Simulation summary

CoSi thermal ALD (Co(iPrNC(Me)NiPr)2 pulse, then Si₃H₈ pulse) on the Co/Si-terminated (100) face of CoSi, doses: 10 Pa for 2 s then 100 Pa for 10 s, with 5 s purges, iPr-amd: N,N'-diisopropylacetamidinate
functional: a mean-field microkinetic model on optB88-vdW//rev-vdW-DF2 (worse than guessing on published processes)
remark: this model missed its lab check; growth from the precursor alone may be false; the precursor already loosens a ligand as it lands; the model has no sink for the precursor's carbon, so any that stays limits growth; unlimited, CVD-like growth from an endless supply of gas, off the film's composition, with solid Si3N4 favoured
net Co growth per cycle (400 °C): 35 atoms/nm²
net Si growth per cycle (400 °C): 70 atoms/nm²

polar orthorhombic (Pca21) Hf₀.₅Zr₀.₅O₂ with Y on 12.5% of the cation sites and F on 6.25% of the anion sites, stress-free, one quasi-random Hf14Zr14Y4O60F4 cell, uniform polarization reversal with the polar and spacer layers swapping roles
functional: DFT (LDA)
remark: not checked against measurements
switching barrier: 73.8 meV per formula unit
energy of the reversed state relative to the start, with the dopants left in place: 63.6 meV per formula unit
spontaneous polarization (half the charge switched along c): 50.1 μC/cm²

Ru (P63/mmc), Pt on Ru's site at the coherent twin boundary on (10-11)
functional: PBEsol on r2SCAN geometries
remark: not checked against measurements; the reference site may not be converged
segregation energy (on the tighter site in the fault plane, negative if bound): -0.017 eV
segregation energy (on the lowest site near the fault, negative if bound): -0.047 eV

a parallel bilayer of H-WTe2 in AbA AbA stacking, sites lettered from the bottom, anions in capitals
functional: optB86b-vdW
remark: not checked against measurements; sensitive to the choice of valence shells
energy relative to AbA BcB stacking: 87.77 meV per unit cell
interlayer spacing between the facing atomic planes: 4.176 Å